Simulation summary

r2SCAN run on Rb6MgSi8 (Pa-3) finished: magnetic moment per atom = 0.00 μB per atom
r2SCAN+U+rVV10 run on Mn(SO4)2 (P-3) finished: bulk modulus B = 35 GPa